cubic PtAg<sub>3</sub> in Pm-3m
functional: r2SCAN+SOC
V/N: 16.6 Å3/atom

orthorhombic TaMo<sub>5</sub> in Cmmm, pressure: 10 GPa
functional: GGA-PBEsol
V/N: 15.1 Å3/atom

trigonal GeSSe in P-3m1
functional: optB88-vdW
remark: without LO-TO splitting
top zone-centre optical mode: 341 cm-1

tetragonal Pb<sub>2</sub>SeTe in P4/nmm, +1.6% isotropic strain within the (001) plane
functional: HISS
V/N: 32.7 Å3/atom

L12 TiAl<sub>3</sub> in Pm-3m, -0.5% isotropic strain within the (001) plane
functional: mBEEF
density of states N(E) averaged over approximately E<sub>F</sub> ± 0.2 eV: 0.540 states/eV per atom
average electron speed at the Fermi level: 5.409 10⁵ m/s
energy difference ΔE with respect to the unstrained lattice: 2.220 meV atom⁻¹
average in-plane stress (tensile positive): -1.353 GPa

orthorhombic GaAlNP in Pmc2<sub>1</sub>, pressure: 6 GPa
functional: r²SCAN
a-axis lattice constant: 3.458 Å
lattice parameter b: 5.960 Å
lattice constant c: 5.613 Å
volumetric mass density: 4.068 g/cm³
average nearest-neighbor distance: 2.015 Å
minimum first-shell distance around Al: 1.876 Å

orthorhombic Ca<sub>3</sub>SnS<sub>4</sub> in Pmmm, with the lattice vectors of Ca<sub>3</sub>GeS<sub>4</sub>
functional: HSE06
computed direct band gap: 0.545 eV

tetragonal Rb<sub>2</sub>CaCl<sub>2</sub>Br<sub>2</sub> in I4/mmm
functional: SCAN+rVV10
computed E<sub>gap</sub>: 5.13 eV

Ti2Au3 in P4/nmm
functional: r²SCAN
density of states N(E) averaged over approximately E<sub>F</sub> ± 0.2 eV: 0.461 states/eV per atom
DOS spin polarization near E<sub>F</sub>: 17.35 %
maximum local spin moment: 0.489 Bohr magnetons

tetragonal Ag<sub>2</sub>ZnSiTe<sub>4</sub> in I-42m
functional: GGA-PBEsol
K<sub>0</sub>: 50 GPa

Bi2O2Te in I4/mmm
functional: r²SCAN
remark: without LO-TO splitting
top zone-centre optical mode: 392 cm-1

tetragonal Ag<sub>5</sub>Cu<sub>4</sub> in I4/mmm
functional: r²SCAN
density of states N(E) averaged over approximately E<sub>F</sub> ± 0.2 eV: 0.272 states/eV per atom

trigonal AgCuBr<sub>6</sub> in P312
functional: LDA
lowest zone-centre optic mode frequency (negative when imaginary): 57.45 cm-1

triclinic Mg<sub>4</sub>Cd<sub>2</sub>TeSe<sub>5</sub> in P1, uniaxially strained by +2% along [001]
functional: GGA-PBEsol
computed E<sub>gap</sub>: 1.54 eV

orthorhombic Rb<sub>4</sub>Au<sub>4</sub>Se<sub>2</sub>TeS in Imm2
functional: r²SCAN
ΔE<sub>f</sub>: -0.84 eV atom⁻¹

monoclinic Be<sub>2</sub>ZnCdS<sub>4</sub> in Pc, with the lattice vectors of Be<sub>2</sub>ZnCdSe<sub>4</sub>
functional: HSEsol
computed direct band gap: 3.397 eV